Within PBEsol (partly with r²SCAN force constants) + T-matrix and Boltzmann transport, nickel in an interstitial position (Niᵢ) in wurtzite aluminium nitride in P6₃mc (isotropic average, with 1e20 neutral defects per cm³) (remark: the same calculation in r2SCAN missed its lab check) is found to have a phonon thermal conductivity at 200 K of 198 W/mK, a phonon thermal conductivity at 400 K of 108 W/mK and a phonon thermal conductivity at 600 K of 76.5 W/mK.

Within r²SCAN+rVV10, an O atom (in CHO2; bonded to C, and to Zr of the surface; one of 2 alike) of reacted HCOOH (split into CHO2 (on Zr) and H (on O)) on monoclinic ZrO₂(-111) hydroxylated to 4.5 bridged OH groups/nm² (surface coverage 0.75 nm⁻²) (remark: other products may be lower) is found to have an O–C bond length of 1.24 Å, an adsorbate–surface O–Zr bond length of 2.25 Å and a height along the surface normal, measured from the adsorbate-free slab's topmost heavy atom of 0.9 Å.

Within PBEsol, La5Ru3Al2 in I213 (r2SCAN structure) is found to have a ρλ at constant λ of 33.0 ×10⁻¹⁶ Ω m².

Within r²SCAN+rVV10//rev-vdW-DF2, the reaction CH3C(CH)CH* → CH3CCH* + CH* on Mo(110) (remark: not checked against measurements) is found to have a reaction energy for separately adsorbed reactants and products of -1.28 eV.